crystal & system & functional & remark & nuclear quadrupole interaction constant C_Q(¹¹⁵In) [MHz] \\
\hline
amorphous InGaZnO4 & In atom (bonded to 6 O; 2.91 Å from the defect) at interstitial H (charge +1; as a hydroxyl; nearest metals Zn at 2.2 Å, Ga at 2.4 Å, In at 2.7 Å, Ga at 2.8 Å and In at 2.9 Å) & HSE06 on r2SCAN geometries & such values missed their lab check, which had only other elements; a learned potential made the glass & 158 \\